Computed values

Q: What does SevenNet-0 (machine-learned potential) give for NiAs-type TiS (+1.5% [11-20] uniaxial strain)?
A: The lowest optical phonon at the zone centre (negative if imaginary) is 172.7 cm⁻¹.

Task: estimate the PET-OMat-S (machine-learned potential) result for RuCoNiSi6 (No. 107).
Answer: lowest optical phonon at the zone centre (negative if imaginary) 116.4 cm⁻¹